Q: What does r²SCAN give for Ba8Ta7O24 (P3m1)?
A: The net magnetic moment μ is 0.00 μB per atom.

Q: What does r²SCAN give for CeTh2S3 (P-3m1)?
A: The net magnetic moment μ is 0.00 μB per atom.

Task: estimate the r²SCAN result for HfCoGe (P-62m).
Answer: net magnetic moment μ 0.00 μB per atom

Q: What does GGA-PBEsol give for HfMgB4 (P6/mmm, hexagonal)?
A: The net magnetic moment μ is 0.00 μB per atom.

Q: What does r²SCAN+rVV10 give for CsLa3Te4 (P63/mmc)?
A: The net magnetic moment μ is 0.00 μB per atom.

Task: estimate the r²SCAN result for CuLaSi (P6_3/mmc, hexagonal).
Answer: net magnetic moment μ 0.00 μB per atom

Q: What does r²SCAN give for SnRh6W (P4/mmm, tetragonal)?
A: The net magnetic moment μ is 0.00 μB per atom.

Task: estimate the r²SCAN+D4 result for CdBiO2Br (I4mm, tetragonal).
Answer: net magnetic moment μ 0.00 μB per atom